Computed values

- (0001) face of beta-Si<sub>3</sub>N<sub>4</sub> bearing 6.0 NH<sub>2</sub> and 6.0 NH species per square nanometre, surface N atom (bonded to 2 Si, and to Al of the adsorbate; 1.4 Å below the adsorbate-free surface's top heavy atom) beside the adsorbed product of the step N-AlMe2* + NH3 → N-AlMe(NH2)* + CH4 (earlier: AlMe3 monomer binds at N-H and loses Me as CH4), surface concentration Γ = 0.67 nm⁻²: r²SCAN+rVV10 (remark: the product may have lower forms) bonded N–Si distance 1.70 angstrom, substrate–adsorbate bond distance d(N–Al) 1.88 angstrom